{"formula": "F on O's site in amorphous InGaZnO4 (cooled at 270 K/ps)", "case": "at an O site originally bonded to Zn at 1.93 Å, In at 2.06 Å, In at 2.13 Å", "xc": "hybrid DFT (HSE06)", "remark": "a learned potential made the glass; not checked against measurements; one site in one model", "reaction energy for filling the oxygen vacancy with ½F2 (charge state 0 → +1, Fermi level at the CBM, negative if favorable) [eV]": -4.76, "reaction energy for filling the oxygen vacancy with ½F2 (charge state +2 → +1, Fermi level at the CBM, negative if favorable) [eV]": -4.56}
{"formula": "[Ag(HSO4)(H2O)3] = [Ag(SO4)(H2O)3]⁻ + H⁺ in aqueous solution", "case": "ligand, in any protonation state: sulfate", "xc": "PBE0-D3(BJ)/SMD//B3LYP-D4 with 12 explicit outer waters", "remark": "the same calculation in ωB97M-V/SMD missed its lab check; the method's mean absolute error on like measurements is 2.2 log units", "−log K_a at 25 °C": 1.8}